Relaxed structures from a DFT study of these cases:
- N on O's site with added H near the interface of amorphous SiO2 on amorphous InGaZnO4
- N on O's site near the interface of amorphous SiO2 on amorphous InGaZnO4

They can include metastable forms and reference structures, such as a clean host or a free molecule. Learned potentials proposed many of the starting structures, and made any amorphous part.

A periodic cell (Ga20HIn20NO149Si35Zn20, charge +3, net moment 1 μB), relaxed in r2SCAN:
246
Lattice="11 0 0 0 11 0 0 0 26.3236" pbc="T T T"
O 6.885 4.511 0.095
Si 9.319 10.092 0.087
O 7.619 9.961 0.154
O 4.622 10.254 0.312
O 6.674 1.873 0.419
O 9.745 0.542 0.547
Zn 8.806 2.14 0.61
O 4.609 3.765 0.59
Zn 0.455 5.773 0.569
O 1.565 7.437 0.564
Ga 6.269 0.127 0.725
O 2.08 2.492 0.726
O 1.931 10.356 0.813
In 5.431 5.8 0.952
O 9.56 5.988 1.071
O 10.007 9.016 1.128
O 6.683 7.469 1.197
Ga 0.903 8.78 1.849
Zn 3.003 3.89 1.906
In 8.676 7.581 1.954
In 1.773 1.006 2.154
O 9.104 3.176 2.225
O 1.085 4.755 2.22
Zn 4.522 9.473 2.501
O 6.077 10.842 2.521
O 4.34 5.464 2.71
O 2.684 8.514 2.843
Ga 10.715 3.656 2.909
O 10.931 7.551 3.108
O 6.071 2.928 3.218
O 0.678 10.3 3.181
O 3.438 10.995 3.223
O 3.197 2.604 3.381
O 0.534 2.103 3.489
Zn 7.89 2.466 3.484
Zn 3.659 7.047 3.692
O 8.182 8.609 3.739
Ga 5.59 4.591 3.816
In 4.977 1.276 3.857
Zn 0.816 5.983 3.852
O 7.067 5.71 3.96
Zn 7.315 10.31 3.978
O 5.143 8.295 4.214
Ga 2.235 9.908 4.152
O 8.495 0.845 4.373
O 10.369 4.601 4.535
In 10.636 0.638 4.715
In 9.988 8.274 4.833
O 2.412 6.232 4.932
Zn 6.845 7.467 4.87
Ga 2.517 2.29 5.055
O 5.899 10.841 5.261
O 1.827 0.604 5.393
In 8.439 5.021 5.41
O 4.825 4.731 5.483
O 7.294 3.246 5.708
O 2.743 9.057 5.708
O 4.305 2.035 5.8
O 10.793 9.865 5.845
Zn 4.867 9.252 5.933
O 8.609 7.059 5.971
O 1.899 3.61 6.226
Ga 3.168 5.044 6.243
O 0.184 7.073 6.151
O 10.15 1.933 6.355
Zn 10.907 3.74 6.352
In 8.003 1.395 6.489
Ga 1.903 7.577 6.499
Ga 5.636 3.569 6.742
O 6.178 7.968 6.878
O 8.248 10.43 7.081
In 1.959 10.546 7.245
Ga 4.548 0.959 7.32
O 9.432 4.83 7.345
O 3.012 6.426 7.439
Ga 9.972 6.724 7.546
O 4.342 10.163 7.582
O 6.114 1.809 7.724
Zn 10.054 9.892 7.666
O 6.553 4.932 7.792
Ga 7.479 8.928 7.771
O 4.009 3.934 7.856
O 2.876 1.262 8.146
O 1.619 8.683 8.185
Zn 10.392 1.738 8.386
Ga 2.432 3.024 8.37
Zn 5.694 6.665 8.359
O 9.152 8.219 8.429
O 0.328 0.072 8.507
O 8.485 2.212 8.533
O 0.6 3.316 8.65
Ga 7.982 4.042 8.617
O 0.331 6.273 8.807
In 2.343 6.978 9.38
O 4.401 7.708 9.462
O 6.89 9.409 9.464
Ga 6.739 1.46 9.591
Ga 10.836 4.723 9.612
Zn 4.853 4.115 9.707
In 4.775 9.679 9.798
O 5.067 0.71 10.049
O 6.612 3.334 10.011
O 8.993 4.821 9.989
Zn 0.979 9.608 9.965
O 3.109 3.059 10.193
O 6.467 6.409 10.421
O 3.679 5.58 10.5
In 8.515 9.163 10.728
O 2.771 10.182 10.794
O 10.307 10.221 10.786
In 3.143 1.176 10.943
O 7.755 0.851 11.059
O 1.502 7.972 11.088
O 0.739 4.976 11.202
Ga 8.025 5.89 11.194
O 9.915 2.528 11.313
Ga 4.877 6.818 11.281
Zn 2.613 4.349 11.536
Ga 10.529 0.825 11.65
O 9.163 7.259 11.626
In 7.911 2.873 11.775
O 4.758 8.574 12.002
O 1.218 1.634 12.052
In 0.307 6.811 12.346
Zn 0.133 3.56 12.411
O 5.769 2.672 12.496
O 7.651 4.774 12.594
In 2.704 8.982 12.736
O 7.612 9.286 12.665
Zn 7.932 0.203 13.024
O 3.673 1.133 13.035
O 4.604 5.793 13.058
O 9.979 0.141 13.33
O 2.441 4.277 13.425
Si 5.177 1.496 13.494
O 10.435 5.319 13.527
O 2.242 6.959 13.467
O 10.604 8.47 13.483
Ga 5.756 9.221 13.498
O 6.015 0.125 13.568
Zn 8.684 7.891 13.552
O 8.218 2.052 13.822
In 6.054 4.467 13.911
Si 3.153 5.675 13.907
O 1.386 10.34 13.86
In 1.844 1.492 14.053
Si 10.818 9.937 14.084
O 10.842 2.937 14.386
O 6.393 7.818 14.466
O 4.022 9.347 14.47
O 5.301 2.608 14.691
Si 10.43 4.565 14.925
Si 9.274 2.434 14.958
N 8.652 7.169 15.365
O 9.017 3.966 15.484
O 3.522 5.621 15.482
O 6.571 5.407 15.588
O 10.192 9.913 15.588
Si 6.94 6.944 15.701
O 2.284 2.078 15.88
O 9.576 1.397 16.123
O 0.253 5.303 16.06
H 9.397 7.26 16.054
Si 4.009 9.718 16.074
O 5.341 10.615 16.28
O 2.712 10.581 16.508
O 7.836 10.58 16.716
Si 9.416 10.866 16.654
O 4.587 3.732 16.977
Si 3.68 5.06 17.006
Si 2.508 1.086 17.132
O 6.572 7.527 17.146
O 4.12 8.459 17.068
Si 6.441 0.123 17.346
O 6.347 1.744 17.414
O 2.217 4.759 17.646
Si 0.684 5.263 17.635
Si 5.149 7.544 17.932
O 3.805 1.484 18.017
Si 5.034 2.54 17.967
O 4.449 6.099 17.975
O 1.229 1.142 18.096
O 10.075 10.655 18.092
O 0.572 6.789 18.182
O 10.677 4.311 18.459
O 6.208 10.562 18.84
Si 10.986 0.658 18.988
O 10.038 1.915 19.358
O 5.366 3.129 19.431
O 5.555 8.094 19.399
O 2.509 7.953 19.622
Si 1.042 7.253 19.666
Si 10.366 3.43 19.795
Si 5.647 9.609 20.014
O 0.514 10.903 20.292
O 3.128 4.092 20.44
O 0.02 8.308 20.351
O 4.11 9.901 20.442
O 1.15 5.914 20.559
O 0.689 3.371 20.717
Si 4.7 3.866 20.694
O 9.135 4.035 20.678
O 5.336 5.339 20.93
Si 3.183 8.667 20.928
Si 1.735 4.519 21.114
Si 0.501 9.601 21.234
O 6.516 9.763 21.357
O 3.967 7.541 21.792
O 1.982 9.282 21.81
O 4.904 2.99 22.035
Si 4.999 6.356 22.14
Si 8.785 3.919 22.257
O 7.496 2.986 22.511
O 6.414 6.998 22.547
O 10.588 9.904 22.502
O 1.898 4.697 22.707
O 8.853 8.021 22.901
Si 6.571 10.355 22.881
O 5.94 0.838 22.971
Si 6.055 2.435 23.017
O 10.112 3.388 23.015
O 8.49 5.375 22.964
Si 7.836 6.833 23.247
O 8.148 10.562 23.203
O 4.371 5.483 23.384
Si 9.335 9.499 23.391
Si 2.911 4.987 23.918
O 5.871 9.406 23.974
O 5.767 2.95 24.536
Si 10.526 3.39 24.579
O 0.684 2.287 24.82
O 2.941 3.604 24.785
O 2.368 6.252 24.799
O 7.601 6.855 24.874
O 9.748 9.526 24.954
O 2.823 9.022 25.121
O 2.943 0.849 25.197
O 10.87 4.877 25.198
O 9.091 3.132 25.342
Si 2.19 2.305 25.428
In 8.706 5.227 25.705
Si 2.761 7.508 25.743
In 6.223 8.376 25.655
Si 3.072 10.402 25.959
Si 5.919 3.209 26.116
O 4.322 7.254 26.231

A periodic cell (Ga20HIn20NO149Si35Zn20, charge +3, net moment 1 μB), relaxed in r2SCAN:
246
Lattice="11 0 0 0 11 0 0 0 26.3236" pbc="T T T"
O 6.868 4.535 0
Si 9.313 10.103 0.109
O 7.617 9.968 0.159
O 4.673 10.254 0.218
O 6.693 1.888 0.411
O 1.552 7.446 0.533
O 9.73 0.556 0.572
Zn 8.804 2.163 0.635
O 4.627 3.755 0.59
Zn 0.445 5.77 0.576
Ga 6.273 0.147 0.723
O 2.129 2.485 0.738
O 1.992 10.372 0.816
In 5.412 5.8 0.919
O 9.537 5.989 1.027
O 10 9.023 1.145
O 6.63 7.49 1.182
Ga 0.918 8.752 1.849
Zn 3.013 3.865 1.946
In 8.633 7.573 1.89
In 1.83 0.994 2.18
O 9.05 3.205 2.246
O 1.073 4.724 2.202
Zn 4.576 9.42 2.55
O 6.072 10.809 2.505
O 4.331 5.427 2.69
O 2.739 8.474 2.816
Ga 10.704 3.621 2.888
O 10.986 7.502 3.078
O 6.037 2.861 3.205
O 0.717 10.245 3.172
O 3.48 10.955 3.267
O 0.465 2.03 3.397
O 3.167 2.562 3.443
Zn 7.874 2.463 3.532
Zn 3.686 7.011 3.703
O 8.192 8.56 3.689
Ga 5.579 4.537 3.785
In 5.005 1.22 3.946
O 7.045 5.659 3.932
Zn 0.84 5.931 3.853
Zn 7.366 10.268 3.894
Ga 2.263 9.844 4.133
O 5.163 8.261 4.239
O 8.509 0.801 4.348
O 10.395 4.55 4.528
In 10.65 0.603 4.692
In 10.001 8.206 4.779
O 2.44 6.174 4.926
Zn 6.86 7.424 4.857
Ga 2.572 2.229 5.152
O 6.046 10.805 5.252
O 1.787 0.574 5.411
In 8.445 4.971 5.367
O 4.811 4.622 5.458
O 7.33 3.183 5.63
O 2.737 9.022 5.697
O 10.668 9.835 5.808
O 4.296 1.912 5.905
O 8.617 6.995 5.89
Zn 4.931 9.264 5.942
O 0.208 7.021 6.109
O 1.906 3.568 6.291
Zn 10.902 3.685 6.337
Ga 3.188 5.005 6.256
O 10.147 1.88 6.354
In 8.002 1.317 6.455
Ga 1.922 7.534 6.483
Ga 5.659 3.512 6.725
O 6.203 7.946 6.902
In 1.995 10.506 7.244
O 9.446 4.784 7.314
O 3.051 6.404 7.43
O 8.197 10.49 7.396
Ga 10.003 6.659 7.502
Ga 4.556 0.971 7.6
O 4.315 10.149 7.559
O 6.175 1.836 7.66
O 6.579 4.895 7.731
Zn 10.053 9.828 7.655
Ga 7.513 8.845 7.842
O 4.034 3.908 7.878
O 2.805 1.248 8.238
O 1.604 8.637 8.155
Zn 5.652 6.61 8.321
O 9.2 8.139 8.333
Zn 10.408 1.68 8.378
Ga 2.421 3.045 8.386
O 0.333 0.002 8.501
O 8.512 2.204 8.547
Ga 7.994 4.034 8.598
O 0.587 3.268 8.714
O 0.36 6.193 8.776
In 2.302 6.969 9.371
Ga 6.838 1.444 9.508
O 4.374 7.647 9.462
Ga 10.806 4.687 9.631
O 6.866 9.153 9.563
O 5.08 0.698 9.743
Zn 4.856 4.131 9.757
In 4.786 9.615 9.755
O 6.622 3.284 10.002
O 8.965 4.874 9.957
Zn 0.941 9.627 9.956
O 3.147 3.057 10.203
O 6.323 6.167 10.408
O 3.528 5.575 10.534
O 2.844 10.107 10.713
In 3.096 1.121 10.82
In 8.418 9.438 10.878
O 10.313 10.271 10.873
O 7.702 0.719 11.043
O 1.414 8.006 11.081
Ga 7.967 5.916 11.164
O 0.606 4.982 11.274
Ga 4.796 6.766 11.269
O 9.849 2.552 11.35
Zn 2.443 4.287 11.501
O 9.03 7.34 11.64
Ga 10.557 0.891 11.727
In 7.849 2.814 11.773
O 1.267 1.55 11.892
O 4.763 8.52 12.018
In 0.199 6.875 12.326
O 5.769 2.639 12.488
Zn 10.748 3.802 12.572
O 7.66 4.761 12.577
In 2.706 8.949 12.691
O 7.57 9.356 12.822
O 3.627 1.145 12.93
O 4.555 5.745 13.04
Zn 7.878 0.261 13.256
O 9.918 0.079 13.397
O 2.453 4.166 13.427
O 2.192 6.883 13.396
Si 5.097 1.487 13.468
Ga 5.72 9.188 13.537
O 5.934 0.126 13.592
O 10.344 5.442 13.61
Zn 8.54 7.846 13.59
O 10.494 8.409 13.673
In 6.01 4.409 13.826
O 1.401 10.264 13.754
In 1.887 1.938 13.903
O 8.226 2.109 13.875
Si 3.107 5.622 13.881
Si 10.868 9.921 13.996
O 10.883 2.631 14.107
O 6.386 7.79 14.524
O 4.003 9.302 14.476
O 5.151 2.601 14.668
Si 9.45 2.527 14.867
Si 9.793 5.424 15.133
N 8.606 6.695 15.211
O 9.107 3.998 15.457
O 3.457 5.625 15.459
O 6.428 5.293 15.558
Si 6.918 6.803 15.682
O 10.366 9.997 15.723
O 2.373 1.969 15.826
O 9.665 1.504 16.106
O 10.99 5.733 16.149
Si 4.011 9.68 16.073
H 10.801 9.32 16.272
O 5.32 10.623 16.256
O 2.691 10.469 16.576
O 7.839 10.708 16.597
Si 9.387 0.073 16.722
O 4.411 3.718 17.008
Si 3.573 5.091 16.996
O 4.22 8.419 17.042
Si 2.51 1.018 17.1
O 6.64 7.364 17.157
Si 6.417 0.171 17.294
O 6.283 1.782 17.388
O 2.061 4.902 17.565
Si 0.561 5.501 17.644
Si 5.203 7.485 17.927
O 1.203 1.108 18.04
O 3.781 1.423 18.033
Si 4.953 2.544 17.966
O 4.403 6.086 17.973
O 9.998 10.756 18.153
O 0.581 6.999 18.273
O 10.575 4.536 18.492
O 6.316 10.54 18.771
Si 10.978 0.767 19.012
O 10.05 2.061 19.284
O 5.338 3.145 19.414
O 5.624 8.085 19.371
O 2.572 8.062 19.673
Si 10.326 3.575 19.778
Si 1.105 7.376 19.753
Si 5.757 9.606 19.967
O 0.465 0.046 20.349
O 3.108 4.101 20.392
O 4.24 9.959 20.42
O 0.102 8.433 20.456
O 1.214 6.015 20.603
O 0.657 3.483 20.68
Si 4.68 3.898 20.674
O 9.103 4.112 20.711
O 5.282 5.387 20.902
Si 3.271 8.785 20.958
Si 1.747 4.578 21.099
Si 0.575 9.746 21.302
O 6.646 9.763 21.297
O 4.021 7.637 21.829
O 2.094 9.493 21.807
O 4.9 3.031 22.017
Si 5.016 6.4 22.136
Si 8.791 3.963 22.295
O 7.484 3.056 22.536
O 6.468 6.984 22.5
O 10.683 9.972 22.599
O 1.933 4.688 22.692
Si 6.642 10.376 22.821
O 5.981 0.85 22.858
O 8.894 8.07 22.892
Si 6.048 2.446 22.99
O 10.117 3.39 23.023
O 8.54 5.414 23.048
O 8.21 10.616 23.176
Si 7.866 6.893 23.259
O 4.385 5.526 23.378
Si 9.381 9.543 23.409
Si 2.925 5.012 23.91
O 5.943 9.413 23.898
O 5.73 2.889 24.523
Si 10.546 3.393 24.589
O 0.713 2.303 24.831
O 2.954 3.643 24.796
O 2.352 6.288 24.751
O 7.604 6.934 24.876
O 9.75 9.543 24.979
O 2.819 9.044 25.096
O 2.967 0.871 25.176
O 10.884 4.888 25.186
Si 2.221 2.326 25.437
O 9.116 3.132 25.357
In 8.703 5.244 25.64
In 6.177 8.429 25.64
Si 2.747 7.528 25.714
Si 3.099 10.422 25.935
Si 5.921 3.206 26.091
O 4.306 7.257 26.193

A periodic cell (Ga20HIn20NO149Si35Zn20, charge +3, net moment 1 μB), relaxed in r2SCAN:
246
Lattice="11 0 0 0 11 0 0 0 26.3236" pbc="T T T"
Si 9.313 10.104 0.109
O 7.623 9.978 0.169
O 4.708 10.267 0.157
O 6.716 1.898 0.416
O 1.554 7.461 0.522
O 9.741 0.562 0.559
Zn 8.821 2.171 0.625
O 4.648 3.758 0.581
Zn 0.449 5.782 0.572
Ga 6.276 0.159 0.723
O 2.154 2.497 0.73
O 2.035 10.39 0.813
In 5.415 5.805 0.905
O 9.535 6.004 1
O 6.62 7.501 1.174
O 10.002 9.035 1.154
Zn 3.024 3.873 1.943
In 8.621 7.579 1.872
Ga 0.929 8.749 1.854
In 1.86 1.001 2.177
O 9.053 3.219 2.232
O 1.072 4.731 2.193
O 6.062 10.806 2.502
Zn 4.598 9.401 2.603
O 4.327 5.427 2.678
O 2.747 8.469 2.818
Ga 10.711 3.623 2.881
O 10.994 7.497 3.073
O 6.025 2.862 3.193
O 0.726 10.244 3.158
O 3.494 10.948 3.294
O 0.461 2.025 3.367
O 3.157 2.557 3.437
Zn 7.863 2.481 3.51
Zn 3.694 7.007 3.716
O 8.188 8.562 3.669
Ga 5.572 4.539 3.779
O 7.041 5.651 3.921
Zn 0.843 5.928 3.852
Zn 7.383 10.275 3.866
In 5.014 1.222 3.964
Ga 2.261 9.838 4.131
O 8.516 0.818 4.296
O 5.165 8.258 4.262
O 10.396 4.542 4.523
In 10.643 0.606 4.67
In 9.993 8.194 4.767
O 2.438 6.17 4.928
Zn 6.863 7.423 4.853
Ga 2.556 2.222 5.146
O 6.128 10.864 5.269
O 1.755 0.574 5.406
In 8.443 4.961 5.36
O 4.798 4.612 5.452
O 7.315 3.184 5.621
O 2.694 9.027 5.704
O 10.581 9.848 5.793
O 4.265 1.891 5.903
O 8.608 6.981 5.861
Zn 4.987 9.29 5.956
O 0.202 7.025 6.111
O 10.107 1.871 6.332
O 1.89 3.563 6.287
Zn 10.881 3.669 6.339
Ga 3.177 4.998 6.259
In 7.946 1.278 6.409
Ga 1.918 7.527 6.481
Ga 5.657 3.528 6.727
O 6.219 7.963 6.944
In 1.979 10.499 7.237
O 9.443 4.794 7.318
O 3.04 6.399 7.432
Ga 9.999 6.657 7.499
O 8.15 10.538 7.522
Ga 4.522 0.979 7.616
O 6.143 1.854 7.637
Zn 10.016 9.84 7.649
O 4.297 10.153 7.553
O 6.564 4.907 7.745
O 4.016 3.902 7.876
Ga 7.51 8.852 7.914
O 2.765 1.245 8.235
O 1.601 8.635 8.175
Zn 5.66 6.617 8.34
O 9.204 8.136 8.307
Zn 10.36 1.665 8.354
Ga 2.396 3.042 8.377
O 0.312 0 8.485
O 8.489 2.238 8.515
Ga 7.977 4.05 8.621
O 0.559 3.252 8.698
O 0.356 6.195 8.795
Ga 6.813 1.476 9.44
In 2.303 6.966 9.372
O 4.372 7.636 9.478
Ga 10.79 4.672 9.61
O 6.842 9.101 9.638
O 5.036 0.708 9.704
In 4.761 9.617 9.735
Zn 4.837 4.116 9.762
Zn 0.896 9.61 9.934
O 6.607 3.289 10.019
O 8.963 4.896 9.963
O 3.123 3.049 10.198
O 3.506 5.57 10.548
O 6.332 6.163 10.469
O 2.815 10.091 10.713
In 3.067 1.11 10.813
O 10.279 10.269 10.85
O 7.622 0.715 10.938
In 8.308 9.656 10.967
O 1.376 8.007 11.1
Ga 7.968 5.865 11.225
O 0.573 4.913 11.275
Ga 4.786 6.758 11.285
O 9.797 2.49 11.404
Zn 2.428 4.264 11.509
Ga 10.556 0.848 11.769
In 7.8 2.679 11.841
O 9.04 7.292 11.766
O 1.25 1.553 11.906
O 4.736 8.515 12.035
In 0.171 6.8 12.252
O 5.741 2.598 12.506
Zn 10.704 3.751 12.594
O 7.662 4.668 12.607
In 2.673 8.958 12.7
O 3.61 1.088 12.926
O 7.586 9.392 12.945
O 4.526 5.724 13.044
O 2.428 4.148 13.435
O 2.148 6.865 13.403
O 9.896 10.963 13.371
Si 5.068 1.448 13.484
O 5.92 0.1 13.643
O 10.358 5.428 13.636
Zn 8.43 7.785 13.593
Ga 5.684 9.153 13.558
Zn 7.895 0.15 13.836
In 5.971 4.373 13.828
O 1.406 10.311 13.788
In 1.882 1.906 13.924
Si 3.078 5.606 13.885
O 10.648 8.363 13.914
O 8.219 2.054 14.002
O 10.861 2.586 14.135
Si 10.899 10.025 14.227
O 6.382 7.663 14.432
O 3.992 9.254 14.5
O 5.079 2.572 14.677
H 10.89 7.879 14.725
Si 9.464 2.512 14.967
Si 9.79 5.413 15.154
N 8.609 6.691 15.221
O 9.126 4.001 15.511
O 3.444 5.616 15.46
O 6.417 5.223 15.571
Si 6.901 6.733 15.662
O 10.38 10.072 15.757
O 2.319 1.968 15.86
O 10.986 5.806 16.149
Si 4.003 9.662 16.096
O 9.684 1.548 16.233
O 5.342 10.565 16.257
O 7.866 10.751 16.452
O 2.7 10.474 16.571
Si 9.46 0.027 16.713
O 4.388 3.696 17.009
Si 3.563 5.075 16.997
Si 2.469 1 17.127
O 6.608 7.362 17.1
O 4.189 8.402 17.067
Si 6.465 0.153 17.248
O 6.257 1.755 17.366
O 2.046 4.902 17.555
Si 0.562 5.539 17.65
Si 5.196 7.468 17.922
O 3.748 1.414 18.049
Si 4.935 2.517 17.963
O 4.407 6.064 17.971
O 1.162 1.047 18.066
O 9.877 10.788 18.234
O 0.618 7.024 18.283
O 10.557 4.583 18.483
O 6.431 10.498 18.72
Si 10.91 0.771 19.038
O 10.041 2.109 19.298
O 5.669 8.068 19.35
O 5.344 3.128 19.402
O 2.622 8.103 19.648
Si 1.159 7.412 19.748
Si 10.321 3.62 19.773
Si 5.836 9.596 19.927
O 0.398 0.09 20.402
O 3.116 4.074 20.388
O 4.323 9.981 20.367
O 0.162 8.458 20.47
O 1.294 6.054 20.601
O 0.653 3.537 20.669
Si 4.691 3.891 20.662
O 9.108 4.169 20.718
O 5.272 5.391 20.878
Si 3.328 8.834 20.922
Si 1.771 4.598 21.09
Si 0.617 9.778 21.312
O 6.715 9.757 21.262
O 4.06 7.677 21.805
O 2.164 9.579 21.757
O 4.927 3.037 22.013
Si 5.028 6.417 22.106
Si 8.809 3.986 22.299
O 7.507 3.074 22.538
O 6.495 6.972 22.461
O 1.948 4.692 22.686
O 10.773 9.925 22.657
O 6.035 0.85 22.822
Si 6.708 10.379 22.783
O 8.916 8.071 22.886
Si 6.076 2.445 22.978
O 10.136 3.405 23.017
O 8.556 5.423 23.088
O 8.278 10.629 23.13
Si 7.872 6.91 23.256
O 4.394 5.556 23.358
Si 9.424 9.536 23.405
Si 2.941 5.032 23.898
O 6.019 9.41 23.86
O 5.75 2.868 24.517
Si 10.571 3.404 24.58
O 2.357 6.304 24.738
O 0.739 2.32 24.823
O 2.978 3.666 24.792
O 7.593 6.96 24.869
O 9.743 9.532 24.986
O 2.827 9.059 25.083
O 2.988 0.89 25.16
O 10.897 4.902 25.178
Si 2.249 2.345 25.429
O 9.145 3.14 25.357
In 8.708 5.26 25.604
In 6.168 8.455 25.63
Si 2.75 7.544 25.702
Si 3.123 10.439 25.916
Si 5.94 3.209 26.08
O 4.308 7.268 26.182
O 6.881 4.545 26.3

A periodic cell (Ga20HIn20NO149Si35Zn20, charge +4), relaxed in r2SCAN:
246
Lattice="11 0 0 0 11 0 0 0 26.3236" pbc="T T T"
O 6.894 4.527 0
Si 9.303 10.086 0.1
O 7.617 9.959 0.159
O 4.712 10.244 0.171
O 6.725 1.881 0.422
O 1.558 7.452 0.527
O 9.726 0.546 0.559
Zn 8.819 2.16 0.65
O 4.656 3.744 0.59
Zn 0.456 5.779 0.575
Ga 6.278 0.143 0.725
O 2.175 2.484 0.744
O 2.041 10.37 0.827
In 5.414 5.788 0.909
O 9.54 6 0.996
O 6.612 7.489 1.184
O 9.996 9.028 1.154
Ga 0.952 8.75 1.85
In 8.61 7.567 1.871
Zn 3.035 3.86 1.959
In 1.895 0.992 2.193
O 9.057 3.218 2.239
O 1.081 4.724 2.192
O 6.085 10.793 2.508
Zn 4.633 9.383 2.609
O 4.331 5.412 2.686
O 2.779 8.457 2.825
Ga 10.722 3.617 2.883
O 0.018 7.496 3.07
O 6.034 2.858 3.193
O 0.753 10.233 3.168
O 0.463 2.013 3.346
O 3.527 10.934 3.31
O 3.165 2.541 3.458
Zn 7.874 2.489 3.537
Zn 3.716 6.993 3.729
O 8.192 8.555 3.673
Ga 5.58 4.532 3.788
Zn 0.859 5.92 3.843
O 7.044 5.652 3.945
Zn 7.423 10.288 3.86
In 5.043 1.212 3.987
Ga 2.289 9.822 4.134
O 8.569 0.823 4.285
O 5.19 8.234 4.268
O 10.404 4.539 4.522
In 10.678 0.603 4.67
In 10.01 8.193 4.754
O 2.442 6.166 4.939
Zn 6.878 7.426 4.886
Ga 2.594 2.219 5.184
O 6.186 10.883 5.283
O 1.779 0.573 5.423
In 8.444 4.952 5.383
O 4.802 4.595 5.458
O 7.34 3.155 5.598
O 2.709 9.021 5.712
O 8.614 6.987 5.848
O 10.57 9.85 5.784
O 4.3 1.889 5.933
Zn 5.031 9.314 5.958
O 0.204 7.036 6.116
O 10.141 1.866 6.345
O 1.911 3.562 6.309
Zn 10.911 3.679 6.328
Ga 3.195 4.994 6.284
In 7.941 1.234 6.386
Ga 1.932 7.515 6.462
Ga 5.669 3.511 6.734
O 6.256 7.95 6.928
O 9.479 4.794 7.303
In 2.055 10.499 7.251
O 3.053 6.413 7.434
Ga 10.037 6.647 7.527
O 6.186 1.84 7.639
Zn 10.051 9.836 7.64
O 4.314 10.148 7.569
O 8.177 10.537 7.56
Ga 4.563 0.972 7.666
O 6.617 4.91 7.681
O 4.049 3.923 7.906
Ga 7.536 8.842 7.914
O 1.594 8.654 8.188
O 2.803 1.256 8.262
Zn 10.402 1.679 8.34
Zn 5.664 6.593 8.336
O 9.238 8.138 8.312
Ga 2.437 3.051 8.431
O 0.345 0.009 8.479
O 8.546 2.229 8.499
Ga 7.996 4.038 8.606
O 0.596 3.251 8.759
O 0.387 6.17 8.789
Ga 6.887 1.434 9.434
In 2.307 6.971 9.376
O 4.385 7.623 9.471
Ga 10.79 4.679 9.646
O 6.873 9.052 9.638
O 5.106 0.685 9.713
Zn 4.894 4.131 9.823
In 4.796 9.596 9.77
O 8.957 4.92 9.942
Zn 0.941 9.626 9.929
O 6.672 3.266 9.953
O 3.185 3.064 10.24
O 6.245 6.035 10.43
O 3.451 5.595 10.576
O 2.844 10.114 10.713
O 10.346 10.314 10.809
O 7.743 0.678 10.929
In 3.147 1.127 10.886
In 8.426 9.506 10.923
O 1.371 8.031 11.066
Ga 7.912 5.865 11.204
O 0.532 4.976 11.322
Ga 4.766 6.734 11.318
O 9.812 2.542 11.393
Zn 2.378 4.276 11.504
O 8.925 7.335 11.678
Ga 10.598 0.898 11.762
In 7.782 2.721 11.805
O 1.286 1.61 11.911
O 4.761 8.517 12.021
In 0.159 6.91 12.337
O 5.745 2.541 12.379
Zn 10.62 3.841 12.611
O 7.628 4.681 12.597
In 2.688 8.967 12.713
O 7.605 9.449 12.884
O 3.615 1.086 12.99
O 4.551 5.723 13.065
O 9.899 0.067 13.325
O 2.423 4.179 13.433
O 2.181 6.887 13.368
Si 5.096 1.519 13.499
Ga 5.722 9.196 13.528
O 5.946 0.131 13.617
Zn 7.912 0.235 13.602
O 10.262 5.494 13.628
Zn 8.507 7.867 13.637
O 10.403 8.419 13.632
O 1.338 10.214 13.723
In 1.911 2.026 13.932
In 5.95 4.269 13.867
Si 3.093 5.628 13.887
O 8.2 2.101 13.972
O 10.841 2.669 14.113
Si 10.805 9.918 14.105
O 6.578 7.688 14.318
O 4.057 9.234 14.499
O 5.052 2.56 14.722
Si 9.443 2.547 14.954
Si 9.808 5.437 15.188
O 9.065 4.037 15.477
O 6.439 5.285 15.521
O 3.423 5.635 15.467
N 8.727 6.798 15.466
Si 6.962 6.764 15.633
O 10.28 10.021 15.644
O 2.18 2.091 15.905
O 0.086 5.618 16.13
H 9.185 7.489 16.063
Si 4.013 9.72 16.079
O 9.692 1.543 16.18
O 5.359 10.594 16.259
O 2.707 10.586 16.446
O 7.865 10.746 16.495
Si 9.464 0.009 16.645
O 4.465 3.759 17.023
Si 3.588 5.1 17.002
O 6.536 7.496 16.988
Si 2.465 1.065 17.107
O 4.113 8.495 17.11
Si 6.479 0.179 17.258
O 6.302 1.784 17.374
O 2.107 4.87 17.623
Si 0.599 5.451 17.656
Si 4.979 2.548 17.945
O 4.419 6.123 17.945
Si 5.168 7.54 17.884
O 3.772 1.461 17.983
O 1.21 1.058 18.112
O 9.95 10.753 18.147
O 0.583 6.949 18.273
O 10.588 4.501 18.49
O 6.394 10.545 18.741
Si 10.917 0.732 19.015
O 10.029 2.05 19.307
O 5.684 8.088 19.318
O 5.35 3.11 19.416
O 2.591 8.046 19.643
Si 1.127 7.351 19.736
Si 10.329 3.558 19.787
Si 5.807 9.61 19.917
O 0.387 0.029 20.374
O 3.115 4.049 20.409
O 4.282 9.952 20.352
O 0.132 8.401 20.459
O 1.262 6 20.604
O 0.656 3.47 20.694
Si 4.691 3.871 20.669
O 9.118 4.126 20.727
O 5.275 5.372 20.878
Si 3.301 8.791 20.905
Si 1.759 4.553 21.102
Si 0.594 9.723 21.291
O 6.674 9.755 21.267
O 4.054 7.653 21.792
O 2.136 9.523 21.751
O 4.93 3.025 22.025
Si 5.021 6.397 22.101
Si 8.81 3.956 22.304
O 6.485 6.957 22.467
O 7.514 3.039 22.551
O 10.748 9.902 22.633
O 1.933 4.664 22.701
Si 6.684 10.367 22.784
O 6.017 0.835 22.853
O 8.908 8.042 22.889
Si 6.075 2.431 22.989
O 10.135 3.38 23.035
O 8.547 5.393 23.099
O 8.257 10.598 23.135
Si 7.862 6.883 23.257
O 4.386 5.543 23.359
Si 9.411 9.509 23.396
Si 2.938 5.012 23.899
O 6.001 9.39 23.864
O 5.759 2.865 24.529
Si 10.584 3.383 24.588
O 2.35 6.281 24.748
O 0.753 2.306 24.843
O 2.989 3.651 24.804
O 7.585 6.941 24.873
O 9.741 9.523 24.978
O 2.831 9.043 25.089
O 2.998 0.872 25.177
O 10.895 4.891 25.182
Si 2.265 2.33 25.442
O 9.168 3.128 25.39
In 8.706 5.249 25.6
In 6.157 8.431 25.633
Si 2.752 7.525 25.701
Si 3.127 10.419 25.925
Si 5.95 3.195 26.09
O 4.309 7.246 26.179
